DFT results

MACE-MPA-0 (machine-learned potential) run on ordered In₀.₇₅Ga₀.₂₅P₀.₅Sb₀.₅ (space group C2, No. 5), +2% biaxial strain parallel to (100) finished: softest optical mode frequency at q = 0 (negative if unstable) = 54.31 cm^-1
HSE06 run on Pd5 Ti3 (space group P4/mmm, No. 123), -1.5% biaxial strain parallel to (001) finished: calculated band gap = 0.00 eV
HSE06+BSE run on Ca1 Mg1 O6 Sn2 (space group R3, No. 146) finished: index of refraction at 589 nm (excitons included) = 2.039
HSE06 run on As1 Mn1 Ru2 (space group Fm-3m, No. 225) finished: DOS within ~0.2 eV of EF = 0.405 states/eV per atom, spin polarization ratio near the Fermi energy = 85.28 %, polycrystalline shear modulus in the Voigt-Reuss-Hill approximation = 92.58 GPa, VRH Young's modulus = 244.4 GPa, elastic modulus C11 = 389.5 GPa, elastic modulus C12 = 145.3 GPa
r2SCAN run on Cs1 Rb1 S1 (space group P4₂/mmc, No. 131) finished: ΔEf = -1.21 eV/atom
r2SCAN+D4 run on In3GaAlSb5 (space group R3m) (remark: doubtful: it includes the strain energy of another functional's geometry) finished: ΔEf = -0.20 eV/atom
WC run on SrScGa2 (space group Amm2) finished: V/N = 24.5 Å³/atom
PBEsol run on Sc2InGaN4 (space group Cmmm) finished: softest optical mode frequency at q = 0 (negative if unstable) = 90.74 cm^-1
LDA run on SnGe (space group F-43m) finished: V/N = 28.2 Å³/atom
PBEsol run on Fe1 Ni1 Pt2 (space group P4/mmm, No. 123) (remark: without LO-TO splitting) finished: highest Γ-point phonon frequency = 235 cm^-1
HISS run on SiGeCl4 (space group Pmn21), +3% biaxial strain in the (100) plane, other dimensions held finished: calculated band gap = 3.24 eV
PBEsol run on O4 W2 Zn1 (space group Fd-3m, No. 227), -0.75% biaxial strain parallel to (111) finished: DOS within ~0.4 eV of EF = 0.390 states/eV per atom, energy difference ΔE with respect to the unstrained lattice = 0.409 meV per atom, mean in-plane normal stress in the tension-positive convention = -0.781 GPa
MACE-MPA-0 (machine-learned potential) run on As1 Lu1 Te1 (space group P4/nmm, No. 129) finished: ΔEf = -1.08 eV/atom
PBEsol run on Y2GaAl (space group P4/mmm) finished: elastic-constant Debye temperature TD = 310.2 K
r2SCAN run on Mn1 Ni7 (space group Fm-3m, No. 225), -0.75% biaxial strain parallel to (001) finished: DOS within ~0.2 eV of EF = 0.895 states/eV per atom, spin polarization ratio near the Fermi energy = -69.22 %, largest local magnetic moment (spin contribution) = 3.568 μ_B, energy difference ΔE with respect to the unstrained lattice = 0.952 meV per atom, mean in-plane normal stress in the tension-positive convention = -1.998 GPa
PBEsol run on Cu3 S2 Ta1 Te2 (space group Cmm2, No. 35), uniaxially strained by -1.5% along [010] finished: total (electronic + ionic) dielectric constant = 8.7